DFT results

[r²SCAN] Pr2Pt3Ga5 (Ibam, #72): ΔE_H* (r2SCAN) = -0.26 eV, ΔE_S* (r2SCAN) = -2.004 eV, difference in adsorption energies (H minus S) at the r²SCAN level = 1.75 eV
[r²SCAN] Hf2PSe2 (R-3m, #166), (0001) surface: ΔE_H* (r2SCAN) = 1.14 eV
[r²SCAN] Ti2VTe4 (C2/m, #12), (20-1) surface: ΔE_H* (r2SCAN) = 0.557 eV
[r²SCAN] Cu2MnSiTe4 (I-42m, #121), (001) surface: ΔE_H* (r2SCAN) = 0.40 eV, CH3 adsorption energy (r2SCAN) = 1.60 eV, atomic hydrogen adsorption energy minus CH3 adsorption energy from the r²SCAN meta-GGA = -1.19 eV
[r²SCAN] U2Au3Ga (C2/c, #15), (11-3) surface: ΔE_H* (r2SCAN) = -0.389 eV, CO adsorption energy (r2SCAN) = -1.45 eV, atomic hydrogen adsorption energy minus CO adsorption energy from the r²SCAN meta-GGA = 1.06 eV
[r²SCAN] NdMn12 (I-4m2, #119), (110) surface: ΔE_H* (r2SCAN) = -0.71 eV, ΔE_N* (r2SCAN) = -2.12 eV, difference in adsorption energies (H minus N) at the r²SCAN level = 1.41 eV
[r²SCAN] Pd5Hg3 (Cmmm, #65), (221) surface: ΔE_H* (r2SCAN) = -0.64 eV, ΔE_S* (r2SCAN) = -1.297 eV, difference in adsorption energies (H minus S) at the r²SCAN level = 0.66 eV
[r²SCAN] ScFe2BC (Cmcm, #63), (112) surface: ΔE_H* (r2SCAN) = -0.818 eV, CO adsorption energy (r2SCAN) = -2.08 eV, atomic hydrogen adsorption energy minus CO adsorption energy from the r²SCAN meta-GGA = 1.26 eV
[r²SCAN] NbCuSi (P4/nmm, #129), (111) surface: ΔE_H* (r2SCAN) = -0.71 eV, ΔE_S* (r2SCAN) = -1.89 eV, difference in adsorption energies (H minus S) at the r²SCAN level = 1.19 eV
[r²SCAN] Ni2InO4 (Fd-3m), (311) surface: ΔE_H* (r2SCAN) = -1.605 eV, CO adsorption energy (r2SCAN) = -1.07 eV, atomic hydrogen adsorption energy minus CO adsorption energy from the r²SCAN meta-GGA = -0.53 eV
[r²SCAN] UNiB4 (I4/mmm), (111) surface: ΔE_H* (r2SCAN) = -0.774 eV, CO adsorption energy (r2SCAN) = -1.84 eV, atomic hydrogen adsorption energy minus CO adsorption energy from the r²SCAN meta-GGA = 1.07 eV
[r²SCAN] Pd3S8 (R-3, #148), (10-11) surface: ΔE_H* (r2SCAN) = -0.39 eV, OOH adsorption energy (r2SCAN) = 4.174 eV, atomic hydrogen adsorption energy minus OOH adsorption energy from the r²SCAN meta-GGA = -4.56 eV
[r²SCAN] CeNiGa2 (Cmmm, #65), (131) surface: ΔE_H* (r2SCAN) = -0.67 eV, CH3 adsorption energy (r2SCAN) = 0.17 eV, atomic hydrogen adsorption energy minus CH3 adsorption energy from the r²SCAN meta-GGA = -0.84 eV
[r²SCAN] ScTi2Co3 (P4/mmm), (001) surface: ΔE_H* (r2SCAN) = -0.94 eV, OH adsorption energy (r2SCAN) = -2.509 eV, atomic hydrogen adsorption energy minus OH adsorption energy from the r²SCAN meta-GGA = 1.57 eV
[r²SCAN] Mn3FeAl4 (P4/mmm, #123), (104) surface: ΔE_H* (r2SCAN) = -0.54 eV, ΔE_N* (r2SCAN) = -0.52 eV, difference in adsorption energies (H minus N) at the r²SCAN level = -0.02 eV
[r²SCAN] R-phase TiNi (P-3, #147), (10-10) surface: ΔE_H* (r2SCAN) = -0.78 eV, ΔE_S* (r2SCAN) = -3.062 eV, difference in adsorption energies (H minus S) at the r²SCAN level = 2.29 eV
[r²SCAN] MnPd7 (Fm-3m), (111) surface: ΔE_H* (r2SCAN) = -0.68 eV, ΔE_S* (r2SCAN) = -1.585 eV, difference in adsorption energies (H minus S) at the r²SCAN level = 0.90 eV
[r²SCAN] orthorhombic perovskite SrRuO3, (010) surface: ΔE_H* (r2SCAN) = -0.92 eV, CH3 adsorption energy (r2SCAN) = 0.15 eV, atomic hydrogen adsorption energy minus CH3 adsorption energy from the r²SCAN meta-GGA = -1.07 eV
[r²SCAN] Hf10In3Sb3 (P-62m, #189), (0001) surface: ΔE_H* (r2SCAN) = -1.65 eV
[r²SCAN] YHf3N4 (P6_3/mmc, #194): ΔE_H* (r2SCAN) = -1.23 eV
[r²SCAN] B2 TiCo (Pm-3m), (110) surface: ΔE_H* (r2SCAN) = -0.93 eV, ΔE_O* (r2SCAN) = -2.70 eV, difference in adsorption energies (H minus O) at the r²SCAN level = 1.78 eV
[r²SCAN] Rb2K3CuAs2 (P6_3/mmc, #194), (10-10) surface: ΔE_H* (r2SCAN) = 0.10 eV, ΔE_O* (r2SCAN) = -0.06 eV, difference in adsorption energies (H minus O) at the r²SCAN level = 0.16 eV
[r²SCAN] MnFeAs (P-62m, #189), (11-21) surface: ΔE_H* (r2SCAN) = -0.60 eV
[r²SCAN] RbAg4In8 (I4/mmm, #139), (100) surface, slab: large: ΔE_H* (r2SCAN) = 0.02 eV